[mBEEF] W2TaSe4Te2 (P3m1) (remark: doubtful: it includes the strain energy of another functional's geometry): formation energy from the elements = -0.36 eV per atom
[rev-vdW-DF2] ZrTaMo2S8 (Pmm2), +2% biaxial strain parallel to (010), zero out-of-plane strain: mean density of states in a window of roughly ±0.4 eV centred on EF = 0.549 states/eV per atom, strain energy per atom = 10.06 meV/atom, average in-plane stress (σxx + σyy)/2 (tensile > 0) = 4.288 GPa
[GGA-PBEsol] CrTi2NbN4 (Cm), parallel spins: lattice parameter a = 5.197 Å, lattice parameter b = 3.000 Å, lattice parameter c = 9.779 Å, density ρ = 6.568 g cm⁻³, average nearest-neighbor distance ⟨dNN⟩ = 2.083 Å
[GGA-PBEsol] SrPb2Te3 (P-3m1): mh* (harmonic average over directions) = 0.232 m_e, polycrystalline shear modulus in the Voigt-Reuss-Hill approximation = 23.43 GPa, Hill-averaged Young's modulus = 59.14 GPa, elastic constant C11 = 70.67 GPa, elastic constant C12 = 19.59 GPa
[GGA-PBEsol] Mn2CoGe (P4/mmm), -3% (001) biaxial strain: mean density of states in a window of roughly ±0.2 eV centred on EF = 1.016 states/eV per atom, ⟨vF⟩ = 2.235 10⁵ m/s, spin polarisation of the electronic states near the Fermi level = -5.90 %, maximum local spin moment = 2.045 μB, E_MCA/V (easy axis positive) = 0.359 MJ/m³, atomic orbital magnetic moment (most magnetic element) = 0.017 μB
[HSE] In3BAs4 (Cm): computed VBM–CBM gap = 0.23 eV
[PET-MAD-S 1.6 (machine-learned potential)] CsNa2AsO4 (I-42m): elastic constant C44 = 12.61 GPa, VRH Poisson's ratio = 0.327, longitudinal wave velocity of the polycrystalline aggregate = 4.236 km s⁻¹, polycrystalline shear wave velocity = 2.148 km s⁻¹, θD from elastic constants = 280.8 K
[r²SCAN] Y5HfN6 (C2/m): mean density of states in a window of roughly ±0.4 eV centred on EF = 0.121 states/eV per atom